1. free-standing rock-salt (Fm-3m) GaN(110) slab with 10 cation layers, clean surface: r2SCAN+rVV10 (remark: not checked against measurements; it may have no barrier to the lower form; only metastable) surface stress component parallel to the 2.98 Å lattice vector (positive = tensile) -5.33 N/m, diagonal component of the surface stress tensor perpendicular to the 2.98 Å lattice vector (tension taken as positive) 7.59 N/m, shear surface stress along the 2.98 Å cell edge (absolute value) 0.02 N/m
2. hydroxylated α-Al2O3(0001), with 15.3 bridging OH per nm², O atom (in C2H6AlO3; bonded to H, O and Al; donating an H bond to O) of the adsorbed product of the step O-AlMe2* + O3 → O-AlMe(CH2-OOOH)* (earlier: AlMe3 monomer binds at O-H and loses Me as CH4), coverage 0.73 per nm²: PBEsol ΔSCF on r2SCAN+rVV10 geometries (remark: not checked against measurements; the product may have lower forms) ΔE<sub>B</sub>(O 1s) relative to O-bound O in O<sub>3</sub> gas -4.23 eV
3. interstitial H in amorphous In-Ga-Zn oxide (In:Ga:Zn = 3:1:1), charge -1, with H bonded to In at 1.85 Å, In at 2.03 Å, and 2.44 Å from the nearest O: r2SCAN (remark: a learned potential made the glass; this method's wavenumbers just missed their lab check) frequency of the highest harmonic H mode 1384 cm^-1, net atomic charge of H from Bader analysis -0.43 e
4. dissociative attachment process e + BiOCl → Cl⁻ + BiO in the gas phase: r2SCAN-D4//ωB97X-D3(BJ) (remark: not checked against measurements) thermochemical onset at 0 K -0.60 eV
5. amorphous HfO2 with 6.7 OH per nm², reaction O-H* + MoOF4 → O-MoOF3* + HF, 1.19 nm² cell, gas at 10 Pa: transition-state theory on rev-vdW-DF2//r2SCAN+rVV10 (remark: this method missed its lab check on sticking probabilities; includes a rearrangement of the surface; one patch of a glass that a learned potential made; the adsorbed molecule has a nearly broken bond; the products lie above the transition state; the saddle covers only part of the step) log10 of the net rate per site in s⁻¹ at 150 °C, for this reaction in the absence of competing ones -0.3, log10 of the net rate per site in s⁻¹ at 250 °C, for this reaction in the absence of competing ones 3.0, log10 of the net rate per site in s⁻¹ at 350 °C, for this reaction in the absence of competing ones 4.2, log10 of the net rate per site in s⁻¹ at 450 °C, for this reaction in the absence of competing ones 4.2
6. β-phase Si<sub>3</sub>N<sub>4</sub> (0001) surface with areal densities of 6.0 NH<sub>2</sub>/nm² and 6.0 NH/nm², band of the symmetric N-H stretch of NH2 bonded to Hf and Si (one mode per cell) at the reacting site after the step N-H* + Hf(NMe2)4 → N-Hf(NMe2)3* + HNMe2, cell area 1.5 nm²: PBEsol (remark: not checked against measurements; the product may have lower forms) IR band intensity per simulation cell (electric field along the surface normal) 0.0 km/mol
7. gas-phase reaction Cu(nacnac)(C2H4) → Cu(nacnac) + C2H4, nacnac: N,N'-dimethyl-2,4-pentanediiminato: ωB97M(2)//PBE0-D3(BJ) (remark: this method missed its lab check) BDE at 298 K 145.9 kJ/mol
8. a-InGaO (In:Ga = 1:1), O atom (bonded to 3 In and 1 Ga; 3.60 Å from the defect) at an O vacancy holding two H (charge +2; as one H on metal and a hydroxyl; the missing O was bonded to 1 In and 2 Ga; nearest metals In at 2.0 Å, Ga at 2.2 Å, Ga at 2.2 Å, Ga at 3.2 Å and In at 3.3 Å): HSE06 on r2SCAN geometries (remark: such values missed their lab check; a learned potential made the glass; the structure isn't a minimum in HSE06) ¹⁷O NMR quadrupolar coupling parameter C_Q 2.93 MHz
9. α-cristobalite SiO2(101) with 4.9 single silanols per nm², Hf atom (in C8H23HfN4; bonded to 4 N, and to 2 O of the surface) of the adsorbed product of the step O-Hf(NEtMe)3* + Me2NNH2 → O-Hf(NEtMe)2(NHNMe2)* + HNEtMe (earlier: Hf(NEtMe)4 binds at O-H and loses NEtMe as HNEtMe), coverage 0.61 per nm²: PBEsol ΔSCF on r2SCAN+rVV10 geometries (remark: not checked against measurements; the product may have lower forms; less sure for a transition metal in a compound) Hf 4f7/2 XPS chemical shift vs. Hf bonded to 4 N in TEMAHf vapor 0.60 eV
10. wurtzite Ga<sub>0.685</sub>Sc<sub>0.315</sub>N, 180° domain wall, (21-30) wall plane, IDB* model, kink interval 2½ cells, step mechanism: kink motion, random configurations: 1, sites: 216: r2SCAN+rVV10 average gallium bond length within a domain 1.962 Å, average scandium bond length within a domain 2.073 Å, avg. Ga bond length, DW region 1.961 Å, avg. Sc bond length, DW region 2.067 Å
11. LuZn12 (I4/mmm), r2SCAN structure: LAK + Boltzmann transport with a constant mean free path (remark: not checked against measurements) transverse Lorentz-force magnetoresistance Δρ/ρ (mean over three axes, B × MFP = 100 T nm) 3.0 %, transverse Lorentz-force magnetoresistance Δρ/ρ (mean over three axes, B × MFP = 1000 T nm) 74 %, longitudinal orbital MR ratio [ρ(B) − ρ(0)]/ρ(0) at Bℓ = 100 T nm, three-axis mean 1.9 %, longitudinal orbital MR ratio [ρ(B) − ρ(0)]/ρ(0) at Bℓ = 1000 T nm, three-axis mean 31 %
12. gas-phase reaction Zn(C<sub>2</sub>H<sub>5</sub>)<sub>2</sub> + HCOOH → Zn(C<sub>2</sub>H<sub>5</sub>)(HCOO) + C<sub>2</sub>H<sub>6</sub>: PW6B95-D3(BJ)//ωB97X-D3(BJ) ΔH<sub>r</sub>(T = 298 K) -140.0 kJ/mol
13. cassiterite (tin dioxide), C<sub>O</sub>, charge +2, atom: Sn with 3 O at 2.02 to 2.32 Å and 1 C at 2.10 Å, 1.2 Å from the defect: r2SCAN ΔSCF (remark: such values missed their lab check, which had only other elements) E<sub>B</sub>(Sn 3d) − E<sub>B</sub>(Sn 3d, perfect crystal) 0.24 eV, Sn 3d initial-state CLS vs. defect-free bulk 0.81 eV, final-state contribution to the Sn 3d core-level shift relative to the perfect crystal -0.57 eV
14. m-phase ZrO<sub>2</sub> (P21/c) with a germanium content of 6.25% of all cations, on a (111) polar-phase template at +2% epitaxial strain, in its own energetically favored orientation, one Zr<sub>30</sub>Ge<sub>2</sub>O<sub>64</sub> quasirandom configuration: LDA (remark: not checked against measurements) ε<sub>r</sub>^S (static, mean) 20.8, static permittivity normal to the film at fixed strain, with its long axis at about 55° to the film's normal, its twofold axis at about 55° to the film's normal and the normal within its obtuse angle 21.2, mean high-frequency relative permittivity 5.44, smallest principal component of the clamped static dielectric tensor 17.5, median principal value of the static relative permittivity tensor, constant strain 21.9, largest principal static dielectric constant at fixed strain 23.0
15. reaction Rh(EtCp)(chd)* → Rh(cyclo[C(CHCH3)CHCHCHCH])(chd)* + H* on Rh(111) precovered with 10.2 H per nm², 1.57 nm² cell, chd: 1,3-cyclohexadiene: harmonic transition-state theory on r2SCAN+rVV10//rev-vdW-DF2 (remark: the same calculation in rev-vdW-DF2 missed its lab check on clean surfaces' barriers; any barrier to entering the layer is left out; the slab's lower magnetic state isn't used; may be too fast, as any rise to the separated fragments isn't counted) log10 of the reactive sticking probability at 300 °C, assuming no blocking by the layer 0.0
16. Mo(CO)₄* dissociation into Mo(CO)₃* and CO* on Mo(111): rev-vdW-DF2 (remark: this method missed its lab check) activation energy from the adsorbed reactant 0.06 eV
17. chromium substituting for tungsten next to one hydrogen adatom in free-standing monolayer 2H-WS<sub>2</sub>: HSE06 (remark: may be a broken-symmetry spin state; such sites, shapes and spins missed their lab check) overall spin moment when the charge is +1 0.0 μ_B, overall spin moment when the charge is 0 1 μ_B
18. anatase TiO<sub>2</sub>:Ga (2 Ga replacing Ti, 1 O vacancy, 8-formula-unit cell), lowest-energy configuration in the search, zero-stress geometry, symmetry C2/m, a ≤ b along the parent anatase axes, single-domain crystal at constant strain, 0 K: LDA (remark: the same calculation in r2SCAN+rVV10 missed its lab check; the anatase cell is probably only metastable) ε<sub>r</sub> along b between E = −1 and +1 MV/cm 24.7, field-induced polarization along b at 1 MV/cm 2.09 μC cm⁻², charged energy density for a b-axis field of 1 MV/cm 1.03 J/cm³
19. (10-10) surface of LaCl<sub>3</sub>, reaction La(acac)2* + Cl* + Hacac(g) → La(acac)3* + HCl(g) at a top La atom (originally bonded to 8 Cl), 1.96 nm² surface cell: HSE06-D3(BJ)//r2SCAN+rVV10 (remark: not checked against measurements) energy change on ligand uptake 0.30 eV
20. hydroxylated ZrO<sub>2</sub>(-111) in the monoclinic phase, with 4.5 bridging OH/nm², aniline adsorbed, 1.33 nm² supercell: transition-state theory on optB88-vdW//r2SCAN+rVV10 (remark: not checked against measurements; includes a rearrangement of the surface) activation energy of non-dissociative desorption at 250 °C (Arrhenius) 1.53 eV, log10 of the molecular desorption rate constant in s⁻¹ at 150 °C -0.5, log10 of the molecular desorption rate constant in s⁻¹ at 250 °C 3.0, log10 of the molecular desorption rate constant in s⁻¹ at 350 °C 5.3, log10 of the molecular desorption rate constant in s⁻¹ at 450 °C 7.0
21. gas-phase abstraction Ru(cymene)(tmm) + OH → Ru(cyclo[C(CH(CH3)2)CHCHC(CH2)CHCH])(tmm) + H2O, cymene: p-cymene, tmm: trimethylenemethane: PBE0-D3(BJ)//ωB97X-D3(BJ) (remark: the same calculation in ωB97M-V missed its lab check on activation energies) doublet TS enthalpy relative to isolated reactants (T = 298 K) -50.2 kJ/mol
22. pristine surface of amorphous InGaZnO<sub>4</sub>, O atom (bonded to Ru, and to Ga of the surface) of intact adsorbed RuO4, coverage 0.86 × 10¹⁴ cm⁻²: r2SCAN ΔSCF on r2SCAN+rVV10 geometries (remark: not checked against measurements; one small patch, and a learned potential made the glass; less sure, as electrons probably drifted into a level that the hole pulls down) O 1s binding energy shift relative to O bonded to Ru in gas-phase RuO<sub>4</sub> -2.95 eV, O 1s final-state shift (screening part only) vs. Ru-bonded O in RuO<sub>4</sub>(g) -2.73 eV
23. CCCHCCF<sub>2</sub>* → CCCHCCF* + F* on the Al-terminated θ-CuAl<sub>2</sub>(001) surface: harmonic transition-state theory on rev-vdW-DF2 (remark: this method missed its lab check on barriers) log10 of the forward rate constant in s⁻¹ at 200 °C 10.0, log10 of the forward rate constant in s⁻¹ at 300 °C 10.5, log10 of the forward rate constant in s⁻¹ at 400 °C 10.8, log10 of the reverse rate coefficient in s⁻¹ per surface site at 300 °C, for unit coverages of the reacting species -7.5
24. ferroelectric Pca2_1 Hf<sub>0.5</sub>Zr<sub>0.5</sub>O<sub>2</sub>(001) film sandwiched between O-terminated IrO<sub>2</sub>(100) electrodes under short-circuit conditions, 8 cation planes thick, ordered alloy, rutile IrO2 strained to fit the film, abrupt single-domain model, polarization counted from cubic fluorite, polarized from bottom to top, with one O vacancy in the outermost layer at the bottom interface, one per 79 Å², neutral cell, planes counted from the interface that the polarization points away from: r2SCAN+rVV10 (remark: not checked against measurements; the film became distorted at an interface) layer-resolved density of states at E<sub>F</sub> for cation layer 7 0.0028 per eV per cation, layer-resolved density of states at E<sub>F</sub> for cation layer 8 0.048 per eV per cation
25. C in place of one Al atom 1.1 Å below the Al-terminated Al3Ta(110) surface, C relaxes off the site: RPBE on rescaled rev-vdW-DF2 geometries (remark: the same calculation in rev-vdW-DF2 missed its lab check on pure metals) C-on-Al formation energy E<sub>form</sub> (chemical potentials: gas-phase CH<sub>4</sub> − 2 H<sub>2</sub> for C, elemental solid for Al) 3.92 eV, segregation energy relative to the equivalent site 4.0 Å below the surface (negative if this site is favored) 0.46 eV
26. zinc-blende Ge<sub>0.5</sub>Si<sub>0.5</sub>, Au<sub>Si</sub>: r2SCAN with HSE06 band edges (remark: a further charge may be stable) maximum stable charge state, q<sub>max</sub> 0.00 e, lowest value of q among the stable charge states -1 e
27. gaseous Rh(C2H4)Cp: ωB97M-V//ωB97X-D3(BJ) ground-state spin multiplicity (2S+1) 1
28. additional manganese atom in the amorphous SiO<sub>2</sub> matrix, electron chemical potential at midgap: DD-PBE0 on r2SCAN geometries (remark: not checked against measurements; a learned potential made the glass) ground-state charge state 2 e
29. P-doped 4H-SiC (P6₃mc, 1.0×10²¹ cm⁻³, 2.08% of Si sites substituted), neutral dopant in a periodic supercell, quasi-cubic site with 4 C neighbors, undoped r2SCAN lattice parameters, 3m site symmetry, without SOC: r2SCAN (remark: not checked against measurements; another form is close in energy, and other methods may prefer it) doping-induced energy shift of the bottom level of the split CB edge manifold -0.083 eV, unfolded spectral weight of the lowest component of the split conduction band minimum 33 %, doping-induced shift of the second-lowest level of the split conduction band edge -0.037 eV, spectral weight of the second-lowest level formed by splitting of the conduction band edge E<sub>c</sub> 62 %
30. amorphous In-Ga-Zn-O (In:Ga:Zn = 2:2:1), O atom (bonded to 3 In and 1 Ga; 3.91 Å from the defect) at interstitial H (charge +1; as a hydroxyl; nearest metals In at 2.6 Å, In at 2.8 Å, In at 2.9 Å, In at 3.0 Å and Ga at 3.1 Å): r2SCAN (remark: not checked against measurements; a learned potential made the glass; without the cell's charged background, about 0.2 eV higher per unit of positive charge; with the core hole its sign may differ) initial-state contribution to the O 1s binding energy shift from the average over O atoms in the defect-free film 0.07 eV, initial-state O 1s core-level shift (CLS) from the same atom's binding energy in the pristine structure 0.06 eV
31. amorphous Si:H at 10 at.% H concentration (cell composition H<sub>12</sub>Si<sub>108</sub>), one NH3 molecule, at one supercell's bottleneck, with a closest N–Si contact of 1.89 Å and its centre 1.01 Å from the nearest atom of the empty host: PBE0-D3(BJ) on r2SCAN+rVV10 geometries (remark: not checked against measurements; a learned potential made the glass; bonds of the glass change; for the intact gas, which may also react with the glass; the gas only turns or shifts at the saddle; the barrier is only a lower bound for its path; a lower path may be missing; the top is approximate, as no saddle converged) permeation activation energy E<sub>P</sub> (maximum along the most favorable pathway through the glass, measured from the free gas) 4.15 eV, diffusion activation energy E<sub>D</sub> (maximum along the most favourable pathway through the glass, measured from the most stable site) 5.50 eV
32. Si(111), with one H on each top Si atom, etch step (*Si)SiH2(OH) + H(g) → *Si• + SiH3(OH)(g) (H• breaking the last Si-Si back bond), 1.15 nm² cell: HSE06-D3(BJ)//r2SCAN+rVV10 with a ωB97M-V cluster correction (remark: not checked against measurements; a state may be no true minimum) reaction energy from separated reactants to adsorbed products -1.19 eV, desorption energy E<sub>des</sub> of the volatile product 0.28 eV